Calculated properties

crystal & space group & case & measured & functional & result \\
\hline
BiI3Se2Sn2 & Cmc21 & - & - & a fit to the RPA's screening (on r²SCAN's bands) & screening parameter μ 1.16 Å⁻¹ \\
As2U & P4/nmm & - & ordered moment = 1.6 μB (for U, 4.2 K) & r2SCAN & site magnetic moment (max.) 1.91 μ_B; magnetisation μ0M 0.00 T; absolute spin polarisation at the Fermi level 0.0 %; FM stabilisation energy against the most favourable competing order -52 meV per magnetic atom \\
PRu2SiSm & P4/mmm & spin-unpolarized & - & PBE & formation enthalpy -1.00 eV/atom \\
O15V7 & P1 & - & - & r2SCAN & crystal density 3.18 g/cm3; energy relative to the most stable decomposition products 38 meV/atom; atomization energy per atom 5.98 eV/atom; total DOS at the Fermi energy 0.14 per eV per atom \\
GeNiV & Pnma & - & - & PBE & crystal density 7.68 g/cm3; energy relative to the most stable decomposition products -4 meV/atom; atomization energy per atom 4.96 eV/atom; total DOS at the Fermi energy 0.95 per eV per atom \\
Sc2InCl5F2 & C2/m & - & - & r²SCAN+rVV10 & shear modulus G 12 GPa; Young's modulus 30 GPa \\
LiMn2AsS & P4/nmm & - & - & r2SCAN & site magnetic moment (max.) 3.83 μ_B; magnetisation μ0M 0.00 T; FM stabilisation energy against the most favourable competing order -518 meV per magnetic atom \\
B6CeFeTc & Imm2 & - & - & r2SCAN & total magnetic moment per atom 0.00 Bohr magnetons per atom \\